Q: What does PBEsol give for the band of the torsion of OH bonded to Si (mixed with the bend of OH bonded to Si; one mode per cell) at the reacting site after the step O-HfI3* + NH3 → O-HfI2(NH2)* + HI (earlier: HfI4 binds at O-H and loses I as HI) on α-cristobalite SiO2(101) surface with 4.9 single silanol groups per nm² (simulation cell of 1.6 nm²) (remark: not checked against measurements; another conformer than in r2SCAN+rVV10; the product may have lower forms; rough, from few k-points)?
A: The infrared band strength per cell, summed over the two in-plane axes is 140 km/mol.